At the PBEsol level, Co3PtCu4 (P2/m) shows a ΔHf of 0.09 eV/atom.